First-principles data

| Formula | Symmetry | Case | Functional | Remark | Result | observed |
|---|---|---|---|---|---|---|
| H4NF | P63mc | - | LDA | - | static dielectric constant 3.8 | - |
| ZrSnS4 | - | sheet, on the lattice of TiSnS4 | PBE | - | electron affinity 6.21 eV | - |
| ordered Hf0.5Zr0.25Ti0.25S2 | P2/m, #10 | -1% biaxial strain in the (001) plane | PBE+D3(BJ) | doubtful | electron effective mass 0.55 electron masses | - |
| NiO | R-3m, #166 | +1.5% uniaxial strain along [11-20] | LDA | - | largest spin moment on one atom 1.182 μB | unstrained NiO (rhombohedral, R-3m): ordered moment 2 μB (for Ni, neutron diffraction) |
| CuHf5Sn3 | P63/mcm, #193 | -1.2% uniaxial strain along [0001] | PBEsol | - | theoretical band gap 0.00 eV | - |
| Mo2Se8TaW | P3m1, #156 | +1% biaxial strain in the (0001) plane | optB88-vdW | - | theoretical band gap 0.00 eV | - |
| GePtRuSi | P21, #4 | - | PET-OMat-S (machine-learned potential) | - | bulk modulus 190 GPa | - |
| Co2OS | P-4m2, #115 | spins ferromagnetic | HSE06 | - | magnetic moment 0.50 μB per atom | - |
| ordered Sc0.375In0.25Al0.375N | Cm, #8 | - | WC | doubtful: it includes the strain energy of another functional's geometry | formation energy -1.13 eV per atom | - |
| Cu2La2O6Sr | I4/mmm, #139 | -2% uniaxial strain along [100] | SevenNet-l3i5 (machine-learned potential) | - | volume 13.5 Å³ per atom | - |
| ordered GaP0.5As0.5 | P3m1, #156 | - | PBE | - | density 4.580 g/cm³; mean distance to the nearest neighbour 2.414 Å; lattice constant a 3.964 Å; lattice constant c 6.537 Å; mean distance from the Ga site to its 4 nearest neighbours 2.436 Å | - |
| TaMnMoP3 | R3 | - | SevenNet-0 (machine-learned potential) | - | bulk modulus 162 GPa | - |